According to r2SCAN, a Ti_La center in hexagonal La₂O₃ (P3̄m1, #164) (1 in 18) (remark: doubtful: the run may have ended in a false, metastable or unconverged electronic or spin state) has a substitution energy of 2.44 eV. At the HSE06 level, Tl substituting for Sn (next to 4 Si) in Sn3Ge3Si2 (Pmm2) (1 in 12) (remark: doubtful: it includes the strain energy of another functional's geometry) shows a substitution energy of 0.98 eV. According to PET-OMat-S (machine-learned potential), a Bi_Te center in TaK₃SeTe₃ (R3m, #160) (1 in 12) has a substitution energy of 2.19 eV. At the r2SCAN+D3(BJ) level, a P_C center (site 2 of 3) in W₄Ti₄C₅ (R3m, #160) (1 in 10) shows a substitution energy of 1.97 eV. At the HSE06 level, Cu substituting for Mn in MnCo2Al (Fm-3m) (1 in 8) (remark: doubtful: it includes the strain energy of another functional's geometry) shows a substitution energy of 0.21 eV. At the MACE-MPA-0 (machine-learned potential) level, As substituting for S (site 3 of 4) in Cd6ZnS4Se3 (R3m) (1 in 12) shows a substitution energy of 1.38 eV. At the r2SCAN level, a Sb_Se center (site 1 of 4) in In₂Zn₃Se₆ (R3, #146) (1 in 18) shows a substitution energy of 2.33 eV. At the LDA level, vanadium incorporated on the Sn sublattice in stannite SnHgCu₂Se₄ (I4̄2m, #121) (1 in 5) (remark: doubtful: it includes the strain energy of another functional's geometry) shows a substitution energy of -0.05 eV. At the HSE06 level, Pt substituting for Co in B2 CoAl (Pm-3m) (1 in 16) shows a substitution energy of -0.74 eV. At the PBEsol level, a Ge_Mo center in MoN (P3m1, #156) (1 in 18) shows a substitution energy of 2.34 eV. According to BEEF-vdW, a Ga_Si center in AlCo₂Si₂ (P3̄m1, #164) (1 in 18) has a substitution energy of 0.55 eV. At the PET-OMat-S (machine-learned potential) level, an Au_Co center in Ni2In-type CoMnGe (1 in 12) shows a substitution energy of 1.33 eV. According to AM05, a Br_O center (site 2 of 2) in MgSiO₃ post-perovskite (1 in 36) (remark: doubtful: it includes the strain energy of another functional's geometry) has a substitution energy of 9.81 eV. According to PBEsol, an Al_Ge center (site 2 of 2) in La₅Ge₂Te (Fmmm, #69) (1 in 8) has a substitution energy of 1.29 eV. According to PBEsol, a P_Se center (5-fold site) in SnRbSe₂S (P1̄, #2) (1 in 12) has a substitution energy of 1.13 eV. At the r2SCAN+SOC level, a Sb_Ge center in Al₄Y₃Ge₂ (P31m, #157) (1 in 6) (remark: doubtful: it includes the strain energy of another functional's geometry) shows a substitution energy of 0.31 eV. According to HSE06, a Sr_Ba center (site 3 of 3) in SnPd₂Ba₅ (Fmmm, #69) (1 in 20) has a substitution energy of -0.05 eV. According to PET-MAD-S 1.6 (machine-learned potential), a Mo_Ta center (site 3 of 3) in TaVC₂ (P3, #143) (1 in 9) has a substitution energy of 0.60 eV. At the r2SCAN+rVV10 level, S substituting for P in BaSrAg2P2 (P-3m1) (1 in 8) shows a substitution energy of -0.49 eV. At the r2SCAN level, a Se_Te center (next to 1 Cd and 3 Zn) in Zn₂Cd₂S₃Te (P3m1, #156) (1 in 6) shows a substitution energy of -0.73 eV. According to PBEsol, Br substituting for Se (site 1 of 7) in a sheet of In2Ga6Se7S (1 in 14) has a substitution energy of 0.98 eV. According to r2SCAN+SOC, V substituting for W in TaWGeSi3 (P4mm) (1 in 4) has a substitution energy of -0.43 eV. At the r2SCAN level, Ta substituting for Mg (site 1 of 2) in Mg2SiO4 (P-3m1) (1 in 8) shows a substitution energy of 4.90 eV. At the r2SCAN level, V substituting for Ti in TiAl2 (P63/mmc) (1 in 12) shows a substitution energy of 1.00 eV.